DFT results

We ran r2SCAN+rVV10 on a free-standing (001) film of 8 cation layers cut from polar orthorhombic (Pca21) Hf0.5Zr0.5O2 (polar axis c, Hf and Zr in alternate planes, in-plane lattice relaxed, with areas as cut, bare, faces named by its polarization as cut) (remark: not checked against measurements; the film left that phase as it relaxed, and what it became depends on the search) and found that its separation of cation layers 1 and 2 (layer 1 at the face with positive polarization charge) is 2.433 angstrom, its separation of cation layers 2 and 3 (layer 1 at the face with positive polarization charge) is 2.850 angstrom, its separation of cation layers 3 and 4 (layer 1 at the face with positive polarization charge) is 2.416 angstrom, its separation of cation layers 4 and 5 (layer 1 at the face with positive polarization charge) is 2.840 angstrom, its separation of cation layers 5 and 6 (layer 1 at the face with positive polarization charge) is 2.415 angstrom and its separation of cation layers 6 and 7 (layer 1 at the face with positive polarization charge) is 2.850 angstrom.
We ran rev-vdW-DF2 with HSE06 band edges on a Pd atom occupying an In lattice site (Pd_In) in ZB indium(III) phosphide (using elemental reference phases for the atomic chemical potentials) (remark: not checked against measurements) and found that its E_form (E_F at midgap) is 1.58 eV and its stable charge state q at midgap E_F is 0.00 e.
When the reaction cyclo[CCHCHCHCHCH]* → cyclo[CCCHCHCHCH]* + H* on Si-terminated Mo3Si(110) is calculated with harmonic transition-state theory on optB88-vdW//rev-vdW-DF2 (remark: the same calculation in rev-vdW-DF2 missed its lab check on barriers), the log10(k_f/s⁻¹) at 200 °C is 6.1, the log10(k_f/s⁻¹) at 300 °C is 7.4, the log10(k_f/s⁻¹) at 400 °C is 8.3 and the log10 of the site-normalized backward rate constant in s⁻¹ at unit coverages, 300 °C is 9.9.
We ran r2SCAN+rVV10 on the reaction BuSH → SBu* + H* (by S-H scission, on the surface's metal atoms; BuSH = butanethiol) on Mo(110) surface covered by half a monolayer of oxygen on triply coordinated sites in a (2×1) pattern (supercell area of 1.12 nm²) (remark: not checked against measurements) and found that its annealed-surface reaction energy, separated reactants to adsorbed products is -2.52 eV.
When gaseous Ni(OH)2⁻ (anion of: dihydroxonickel) is calculated with ωB97M-V//ωB97X-D3(BJ), the spin multiplicity of the lowest electronic state is 2.
We ran r2SCAN meta-GGA on a free-standing 1.84 nm thick (111) film of cobalt disilicide (space group Fm-3m) (18 atomic layers, Si termination top and bottom, bulk-truncated d_12(Si–Co) = 0.77 Å) (remark: not checked against measurements) and found that its E − E_bulk per atom at 0 K is 0.145 eV/atom and its (E − E_bulk)/A at 0 K (A the nominal surface area) is 1.71 J/m^2.
When CH2CCH2* → CH2CCH* + H* on the N-terminated ε-TaN(10-11) surface is calculated with optB88-vdW//rev-vdW-DF2 (remark: not checked against measurements), the ΔE_rxn (species adsorbed separately) is -0.80 eV.
When the process BFI(g) + e⁻ → BI(g) + F⁺(g) + 2e⁻ is calculated with PBE0-D3(BJ)//ωB97X-D3(BJ) (remark: not checked against measurements), the thermochemical threshold at 0 K is 23.24 eV.
We ran TASK on interstitial H near the a-HfO2/a-InGaZnO4 interface (3.3 Å from interface 2 in a-HfO2, bonded to 1 O for q = +1 and to 1 Hf + 1 In for q = -1) (remark: one site in one model; one charge is only metastable; its depth differs with its charge; the same calculation in HSE06 missed its lab check) and found that its ε(+1/-1) − E_VBM, a-InGaZnO4 is 2.96 eV.
We ran r2SCAN meta-GGA on a Ga atom (bonded to 4 O; 3.21 Å from the defect) at an O vacancy (charge 0; the missing O was bonded to 2 In and 1 Ga; nearest metals Ga at 1.7 Å, In at 2.0 Å, In at 2.5 Å, Zn at 2.9 Å and In at 3.0 Å) in InGaZnO4 quenched into the amorphous state at 270 K ps⁻¹ (remark: not checked against measurements; a learned potential made the glass; with the core hole its sign may differ) and found that its initial-state contribution to the Ga 1s binding energy shift from the average over Ga atoms in the defect-free film is 0.14 eV and its defect-induced initial-state shift in the Ga 1s binding energy of the same atom is 0.03 eV.
We ran r2SCAN ΔSCF on r2SCAN+rVV10 geometries on an O atom (in O2; bonded to O, and to C of the surface; accepting an H bond from O) of reacted O2 (turned into CH3O2 (with CH3 from the slab, on Si)) on α-cristobalite SiO2(101) with 2.4 OSiMe3 and 2.4 OH per nm² (coverage 0.61 per nm²) (remark: its lab check passed, but had no case like this; one of several forms of this termination; other products may be lower) and found that its O 1s CLS in the initial-state approximation, relative to the substrate peak is 2.17 eV.
We ran r2SCAN-D4/SMD//B3LYP-D4 on Si–O bond cleavage in Si(OH)3-OSn(OH)3 (tin silicate cluster model) by HF2⁻ in aqueous solution (extra explicit waters: 3, etchant: 1 M, mechanism: associative) (remark: this method missed its lab check; in ωB97M-V/SMD it lies below a neighboring minimum, so is no barrier from that side; includes the metal's uptake of water; the metal may hold too few waters; forms with a further bridge, which can be much lower, were left out) and found that its Gibbs free energy of the second transition state (H transfer) relative to the separated reactants at 25 °C is -39.0 kJ mol⁻¹.
When an O atom (neighbours Ga at 1.88 Å (which has 3 O), Ga at 2.03 Å (5 O), Zn at 2.18 Å (3 O), In at 2.23 Å (5 O); 2.46 Å from the defect) at an O vacancy holding one H (charge -1; as H on metal; the missing O was bonded to 2 Ga and 1 Zn; nearest metals Ga at 1.7 Å, Ga at 1.9 Å, Zn at 2.4 Å, Ga at 2.6 Å and Ga at 3.7 Å) in amorphous indium gallium zinc oxide with an atomic ratio of In:Ga:Zn = 2:1:1 is calculated with LAK ΔSCF on r2SCAN geometries (remark: not checked against measurements; a learned potential made the glass; the structure isn't a minimum in HSE06; metals trap two of the electrons, and in HSE06 such forms are almost never as stable as charge +1; without the cell's charged background, about 0.2 eV higher per unit of positive charge), the E_B(O 1s) − ⟨E_B(O 1s, defect-free film)⟩ is 0.58 eV.
When cleavage of adsorbed SiClI2 into adsorbed SiI2 and Cl on CoSi(100) is calculated with non-spin-polarized r2SCAN+rVV10//rev-vdW-DF2 (remark: the same calculation in rev-vdW-DF2 missed its lab check; these minima needn't be the lowest), the E_a,fwd (from the adjacent pre-TS minimum) is 0.207 eV and the reverse barrier height measured from the first local minimum past the saddle point is 0.346 eV.
When polar orthorhombic (Pca21) HfO2 with Ce on 6.25% of the cation sites (one Hf30Ce2O64 quasi-random supercell as a single-domain (111) film, equibiaxial strain of +3%, Voigt axes set with 1 on the long axis and 3 on the polarization vector counted from the fluorite structure) is calculated with DFT (PBEsol) (remark: not checked against measurements; functionals disagree widely), the piezoelectric stress constant e33 is -1.83 C m⁻².
We ran transition-state theory on ωB97M-V//PBE0-D3(BJ) on the gas-phase reaction HfCl3(OtBu) → HfCl3(OH) + Me2C=CH2 (remark: not checked against measurements) and found that its log10 of the first-order rate coefficient at the high-pressure limit, in s⁻¹, at 200 °C is -9.0, its log10 of the first-order rate coefficient at the high-pressure limit, in s⁻¹, at 300 °C is -4.9 and its log10 of the first-order rate coefficient at the high-pressure limit, in s⁻¹, at 400 °C is -2.1.
When LN (space group R3c) (LiNbO3-type crystal, [1-100] shear loading on (0001), cell otherwise free to relax) is calculated with r2SCAN meta-GGA, the strain energy at 1.4% shear strain is 0.4 meV atom⁻¹, the strain energy at 3.5% shear strain is 2.3 meV atom⁻¹, the strain energy at 7% shear strain is 9.2 meV atom⁻¹, the strain energy at 10.5% shear strain is 20.1 meV atom⁻¹, the strain energy at 12.2% shear strain is 26.6 meV atom⁻¹ and the strain energy at 14% shear strain is 33.5 meV atom⁻¹.
We ran B3LYP-D4/C-PCM on the third transition state in the aqueous oxidation of the Si-H bond of Si(OH)3-H by peracetic acid (3 further explicit waters, etchant at 1 mol/L, multistep oxidation; at this point: H-O forms, Si-H breaks, O-O breaks and 2 H transfers) and found that its Si–H(leaving group) distance is 1.582 angstrom and its unsigned wavenumber of the imaginary mode is 632 cm-1.
We ran r2SCAN meta-GGA on an In atom (bonded to 5 O; 3.12 Å from the defect) at interstitial H (charge -1; as H on metal; nearest metals In at 1.8 Å, In at 2.0 Å, In at 3.1 Å, In at 3.4 Å and In at 3.4 Å) in In2O3 in the amorphous state (remark: such values missed their lab check, which had only other elements; a learned potential made the glass; usually not the lowest form at this charge; includes a lasting rearrangement of the glass) and found that its ¹¹⁵In quadrupolar coupling constant C_Q is 237 MHz and its electric field gradient asymmetry parameter is 0.82.
When a 4-atom Fe cluster on W(110) (lowest form found, unreacted with the surface) is calculated with r2SCAN+rVV10 (remark: this method missed its lab check), the binding energy per atom relative to isolated adatoms (positive = bound) is 0.20 eV, the detachment energy of one atom to an isolated adatom is 0.28 eV, the energy per atom relative to the bulk metal is 0.18 eV, the average energy per atom needed to remove all atoms of the cluster from the surface to vacuum as free atoms is 4.70 eV and the splitting energy into 2-atom + 2-atom adsorbed clusters is 0.37 eV.
We ran r2SCAN with spin–orbit coupling + Boltzmann transport with a constant relaxation time on CaAg2Ge2 (space group I4/mmm) (relaxed using the r2SCAN functional) (remark: the same calculation in r2SCAN missed its lab check on Hall coefficients for a constant mean free path; the mean Hall coefficient's sign depends on the scattering that is assumed) and found that its ordinary Hall coefficient R_0 at 295 K in a weak field parallel to a (negative for electron-like carriers) is -1.29 ×10⁻¹⁰ m³/C, its weak-field ordinary Hall constant at 295 K for a c-axis field (positive if hole-like) is -0.502 ×10⁻¹⁰ m³/C and its direction-averaged ordinary low-field Hall coefficient R_H at 295 K (negative for electrons) is -1.02 ×10⁻¹⁰ m³/C.
When HfCp(NMe2)3 adsorbed on hydroxylated rutile SnO2(110), with 4.7 terminal OH and 4.7 bridging OH per nm² (coverage 0.78 per nm², reacted: HfC11H24N3 (with H from the surface, on O)) is calculated with RPBE-D3//r2SCAN+rVV10 (remark: not checked against measurements; depends on the slab's thickness; other products may be lower), the adsorption energy of the reacted state relative to the gas-phase molecule (negative if exothermic) is -1.52 eV.
We ran r2SCAN+rVV10 on a bilayer of MoSSe (S-Mo-Se from the bottom) on MoSSe (Se-Mo-S from the bottom) sliding from AbA BaB to AbA CbC stacking (stacking notation starts at the bottom, capitals mark anions) (remark: not checked against measurements) and found that its maximum interlayer shear stress for sliding out of AbA BaB stacking is 481 MPa.
When an O atom (in C5MoO5; bonded to C; O-C 1.13 Å) of reacted Mo(CO)6 (split into C5MoO5 (on Ir and O) and CO (on Ir)) on Ir(111), with a quarter layer of O in fcc hollows (2×2) (coverage 0.98 per nm²) is calculated with PBEsol ΔSCF on r2SCAN+rVV10 geometries (remark: not checked against measurements; other products may be lower; a charge-transfer final state, so the main line may lie higher), the O 1s XPS chemical shift (work function of the adsorbate-free surface added) from O bound to C in gas-phase molybdenum hexacarbonyl is -1.36 eV.
We ran transition-state theory on HSE06-D3(BJ)//r2SCAN+rVV10 on the reaction [C2H5O]* + MoO2Cl2 → Cl* + [C2H5O]MoO2Cl at a full inhibitor layer of ethanol (bound by EtOH + OH* → C2H5O* + H2O; 4.7 per nm²) on amorphous Ta2O5 with 4.7 OH per 100 Å² of surface (1.27 nm² surface unit cell, gas-phase pressure of 10 Pa) (remark: not checked against measurements; from a constrained structure, not a true saddle; one patch of a glass that a learned potential made; the adsorbed product is only the whole precursor, with a bridging ligand; the products lie above the transition state; the slab has a lower form; with estimated vibrations) and found that its log10 of the net turnover frequency in s⁻¹ at 250 °C, neglecting competing reactions is 3.5, its log10 of the net turnover frequency in s⁻¹ at 400 °C, neglecting competing reactions is 2.5 and its log10 of the net turnover frequency in s⁻¹ at 550 °C, neglecting competing reactions is 1.8.
We ran r2SCAN meta-GGA on an O atom (bonded to 1 In and 3 Zn; 3.10 Å from the defect) at interstitial H (charge -1; as a hydroxyl; nearest metals Zn at 2.4 Å, In at 2.4 Å, In at 2.8 Å, Zn at 3.0 Å and In at 3.0 Å) in amorphous indium zinc oxide with an atomic In:Zn ratio of 1:2 (remark: not checked against measurements; a learned potential made the glass; it may ionize in a larger cell; metals trap two of the electrons, and in HSE06 such forms are almost never as stable as charge +1; without the cell's charged background, about 0.2 eV higher per unit of positive charge; with the core hole its sign may differ) and found that its initial-state contribution to the O 1s binding energy shift from the average over O atoms in the defect-free film is 0.55 eV and its defect-induced initial-state shift in the O 1s binding energy of the same atom is 0.13 eV.
We ran DFT (PBEsol) on wurtzite AlN doped with La (16.7% of all cation sites), with the dopants restricted to alternating c-planes (stress-free conditions, Al40La8N48 computational cell, concerted polarization reversal of the whole cell via the layered hexagonal geometry) (remark: not checked against measurements) and found that its transition-state energy for polarization switching, relative to the initial polar state is 267.6 meV per formula unit, its energy offset of the reversed-polarization state from the starting state, without dopant migration is 0.0 meV per formula unit and its P_s along c (ΔP/2) is 120.8 μC/cm².
We ran CCSD(T)//ωB97X-D3(BJ) on the gas-phase dissociation Ga(O2CH)2 → Ga(O2CH) + O2CH (remark: not checked against measurements) and found that its 0 K bond dissociation energy is 2.48 eV.
When gaseous GeMe3(NC4H8) (name: trimethyl(pyrrolidino)germane) is calculated with r2SCAN-D4//ωB97X-D3(BJ) (remark: not checked against measurements), the vertical ionisation energy (VIE) is 7.48 eV and the adiabatic ionization potential is 6.72 eV.
When gaseous PCl2⁻ (anion of: phosphorus dichloride) is calculated with ωB97M-V//ωB97X-D3(BJ), the spin multiplicity of the lowest electronic state is 1.
We ran scalar-relativistic r2SCAN on an isolated pair of neutral Zr and Xe atoms (lowest electronic state found, spin-unrestricted) and found that its ⟨S**2⟩ at r = 0.35 Å is 2.01, its ⟨S**2⟩ at r = 0.4 Å is 2.01, its ⟨S**2⟩ at r = 0.45 Å is 2.02, its ⟨S**2⟩ at r = 0.5 Å is 12.01, its ⟨S**2⟩ at r = 0.6 Å is 1.03 and its ⟨S**2⟩ at r = 0.7 Å is 0.00.
We ran r2SCAN molecular dynamics on the recoil ejection of F from the surface of initially bare Si(100), with buckled dimers (p(2×2)), then modified (added F: 13.5 per nm²) (kick along the outward normal to the F atom, which has 1 F-Si bond to the surface and is outermost, 1.18 nm² cell at 0 K, one trajectory after a recoil of 7.563 eV) and found that its fluorine height increase Δh at 6.35 fs is 0.54 angstrom, its fluorine height increase Δh at 13.66 fs is 1.06 angstrom, its fluorine height increase Δh at 22.48 fs is 1.58 angstrom, its fluorine height increase Δh at 33.31 fs is 2.08 angstrom, its fluorine height increase Δh at 46.34 fs is 2.56 angstrom and its fluorine height increase Δh at 61.37 fs is 3.01 angstrom.